polar Pca2₁ phase of ZrO2 with 3.12 cat.% Sc and F on 1.56% of anion sites, stress-free, one quasi-random Zr31ScO63F cell by DFT (PBEsol) (remark: not checked against measurements) -> calculated band gap (counting any defect levels) 3.87 eV